Calculated properties

formula, symmetry, case, functional, remark, result
HfAgGe2, P4/nmm, -, hybrid DFT (HSE06), -, lowest ω_opt(Γ) (< 0 if imaginary) 72.23 cm⁻¹
CoPt3Ni3, Imm2, -, PET-OMat-S (machine-learned potential), -, lowest ω_opt(Γ) (< 0 if imaginary) 59.27 cm⁻¹
MnFeCo3Ni3, P4mm, -, PET-OMat-S (machine-learned potential), -, lowest ω_opt(Γ) (< 0 if imaginary) 148.0 cm⁻¹
Rb2Sc2Bi2Te, I4/mmm, -, PET-OMat-S (machine-learned potential), -, lowest ω_opt(Γ) (< 0 if imaginary) -35.03 cm⁻¹
C32H16O6, P21/c, -, HSE06+D3(BJ), doubtful: the cell isn't fully relaxed, lowest ω_opt(Γ) (< 0 if imaginary) 12.24 cm⁻¹
CS2, P42/mnm, at 2 GPa, r²SCAN+rVV10, -, lowest ω_opt(Γ) (< 0 if imaginary) 81.55 cm⁻¹
CsTlCu2Br4, I222, -, PET-MAD-S 1.6+D3(BJ) (machine-learned potential), -, lowest ω_opt(Γ) (< 0 if imaginary) 21.14 cm⁻¹
HfScAl, P63/mmc, -, hybrid DFT (HSE06), -, lowest ω_opt(Γ) (< 0 if imaginary) 57.56 cm⁻¹
vacancy-ordered double perovskite Cs2TiI6, -, -, N12, -, lowest ω_opt(Γ) (< 0 if imaginary) 22.27 cm⁻¹; refractive index difference n_e − n_o 0.000
AsCl3, R-3, at 6 GPa, r²SCAN+D3(BJ), -, lowest ω_opt(Γ) (< 0 if imaginary) 86.97 cm⁻¹
NbSb6O12, R-3, -, SevenNet-l3i5 (machine-learned potential), -, lowest ω_opt(Γ) (< 0 if imaginary) 58.07 cm⁻¹
TiAu5As, P4/mmm, -, PET-OMat-S (machine-learned potential), -, lowest ω_opt(Γ) (< 0 if imaginary) 46.25 cm⁻¹
LiTiPtGa, F-43m, -, MACE-MPA-0 (machine-learned potential), -, lowest ω_opt(Γ) (< 0 if imaginary) 164.9 cm⁻¹
C6H22Br4N2Sn, P-1, -, rVV10, -, lowest ω_opt(Γ) (< 0 if imaginary) 36.27 cm⁻¹
Ta2NbMo3, R-3m, -, PET-MAD-S 1.6 (machine-learned potential), -, lowest ω_opt(Γ) (< 0 if imaginary) 110.1 cm⁻¹
BaCrFeP2O8, R3, -, CHGNet 0.3.0 (machine-learned potential), -, lowest ω_opt(Γ) (< 0 if imaginary) -145.7 cm⁻¹